Formula, Symmetry, System, Functional, Remark, Result
Hf2GeSb, R3m, -, r2SCAN+SOC, -, density of states within about 0.4 eV of the Fermi level 0.473 states/eV per atom
Be2Cd2SnPb3As8, C2, -, EV93, -, density of states within about 0.4 eV of the Fermi level 0.104 states/eV per atom
CrAl, P4/nmm, "neutral aluminum vacancy (V_Al), cell size N_atoms = 32", DFT-PBEsol, -, density of states within about 0.4 eV of the Fermi level 0.702 states/eV per atom
In6NPSb4, Pmm2, "germanium atom occupying an antimony lattice site (Ge_Sb) (site 1 of 2), site fraction 1/8", DFT-PBEsol, -, density of states within about 0.4 eV of the Fermi level 0.197 states/eV per atom
Ti2ZnN, P63/mmc, "Mg substituting for Ti, 1 in 16", DFT-HSE06, -, density of states within about 0.4 eV of the Fermi level 0.353 states/eV per atom
Hf2Ti2Al3, Cmmm, -, DFT-r2SCAN, -, density of states within about 0.4 eV of the Fermi level 0.543 states/eV per atom
LaScNi2Sn2, P-3m1, "As substituting for Sn, 25% As", DFT-HSE06, -, density of states within about 0.4 eV of the Fermi level 0.379 states/eV per atom
La4Hf3, I4/mmm, -, MS0, -, density of states within about 0.4 eV of the Fermi level 1.279 states/eV per atom
PtTe, R-3m, "Se substituting for Pt, 1 in 14", DFT-r2SCAN, -, density of states within about 0.4 eV of the Fermi level 0.443 states/eV per atom
Hf3Zr2VN6, P4mm, "neutral hafnium vacancy (Vac_Hf) (site 3 of 3), cell size N_atoms = 48", MS0, not the ground state, density of states within about 0.4 eV of the Fermi level 0.284 states/eV per atom; spin polarisation near the Fermi level 21.84 %; largest spin moment on one atom 2.125 μB
LaSn2O6, I-42m, -, DFT-r2SCAN, -, density of states within about 0.4 eV of the Fermi level 0.724 states/eV per atom
Sn2S2SeTe, Pm, -, DFT (LDA), -, density of states within about 0.4 eV of the Fermi level 0.187 states/eV per atom
Ti2InS, R3m, "boron atom occupying a sulfur lattice site (B_S), site fraction 1/7", DFT-PBEsol, -, density of states within about 0.4 eV of the Fermi level 0.674 states/eV per atom
Ag6NiRh2Au3, Cmmm, -, AM05, -, density of states within about 0.4 eV of the Fermi level 0.905 states/eV per atom; spin polarisation near the Fermi level -24.37 %; largest spin moment on one atom 0.484 μB
AuCuSi, F-43m, "neutral oxygen interstitial defect (O_i), cell size N_atoms = 24", vdW-DF2, -, density of states within about 0.4 eV of the Fermi level 0.329 states/eV per atom
Mo6PtGa, Pm-3, "neutral Mo-on-Ga antisite, 32-atom cell", optB88-vdW, -, density of states within about 0.4 eV of the Fermi level 0.733 states/eV per atom
RuRhAl12, Amm2, "neutral rhodium interstitial (Rh_i), cell size N_atoms = 28", HSE03, -, density of states within about 0.4 eV of the Fermi level 0.281 states/eV per atom
Ni11AgZnSb3, P4mm, -, DFT (LDA), -, density of states within about 0.4 eV of the Fermi level 0.804 states/eV per atom
BaBi3, Pm-3m, "Sb substituting for Bi, 1 in 24", r2SCAN+SOC, doubtful, density of states within about 0.4 eV of the Fermi level 0.649 states/eV per atom
TiIr2Al, I4/mmm, -, DFT-HSE06, -, density of states within about 0.4 eV of the Fermi level 0.183 states/eV per atom
TaWMo2N4, C2, "neutral Ta-on-Mo antisite (site 2 of 2), 24-atom cell", mBEEF, -, density of states within about 0.4 eV of the Fermi level 0.467 states/eV per atom
RuCoCu2, P4/mmm, "Mn substituting for Ru, 1 in 9", DFT-PBEsol, -, density of states within about 0.4 eV of the Fermi level 1.124 states/eV per atom; spin polarisation near the Fermi level -30.64 %; net spin moment of the cell 20.52 μB; largest spin moment on one atom 2.880 μB
NiAs-type PtSn, P63/mmc, "W substituting for Pt, 1 in 16", r2SCAN+SOC, -, density of states within about 0.4 eV of the Fermi level 0.399 states/eV per atom
HfTa2Nb3N6, P-6m2, -, AM05, -, density of states within about 0.4 eV of the Fermi level 0.231 states/eV per atom